At the hybrid DFT (HSE06) level, the point defect Al(Zr) in ordered Hf₀.₇₅Zr₀.₂₅O₂ (No. 121) shows a (+/−) defect level above the top of the valence band of 1.55 eV and a (+/−) defect level below the bottom of the conduction band of 4.63 eV.
At the DD-RSH-CAM level, N on O's site in Ba3MgNb2O9 (P-3m1) (site 3e at 0.5 0 0) shows a (3+/2+) defect level above the top of the valence band of 0.82 eV, a (3+/2+) defect level below the bottom of the conduction band of 4.56 eV, a (0/−) defect level above the top of the valence band of 2.61 eV and a (0/−) defect level below the bottom of the conduction band of 2.77 eV.